Computed values

WSiC2 [R3m] was studied in PET-MAD-S 1.6 (machine-learned potential), where its E_f equals 0.1 eV atom⁻¹.